First-principles data

Within transition-state theory on optB88-vdW//r²SCAN+rVV10 (no better than guessing on published processes), the initial uptake of MoO2Cl2 after the inhibitor (dimethylamino)trimethylsilane (100 Pa; a layer with a one-molecule gap in each cell wherever it stays) on TiN(111), with a full layer of NH in the places of the next N versus amorphous HfO2 with 6.7 OH per nm² (gas-phase precursor at a pressure of 10 Pa) (remark: r2SCAN+rVV10 missed its lab check on sticking probabilities; first steps on ideal surfaces, not a film's selectivity; one patch of a glass that a learned potential made; the limits are for a further step that takes 1 s or no time; this approach missed its lab check on selectivity) is found to have a lower limit of log10 of the uptake rate on NH-covered TiN over that on HfO2 (250 °C) of -6.3 and a upper limit of log10 of the uptake rate on NH-covered TiN over that on HfO2 (250 °C) of -2.3.